Crystal & Case & Functional & Remark & Electron-impact ionization rate coefficient (Maxwellian electrons, kT = 2 eV) [m³/s] & Electron-impact ionization rate coefficient (Maxwellian electrons, kT = 3 eV) [m³/s] & Electron-impact ionization rate coefficient (Maxwellian electrons, kT = 5 eV) [m³/s] & Electron-impact ionization rate coefficient (Maxwellian electrons, kT = 10 eV) [m³/s] \\
\hline
gaseous (CH2SiH2)3 & name: 1,3,5-trisilacyclohexane & binary-encounter-Bethe (BEB) theory on Hartree-Fock orbitals with an ωB97M-V threshold & not checked against measurements & 4e-16 & 3.7e-15 & 2.6e-14 & 1.4e-13 \\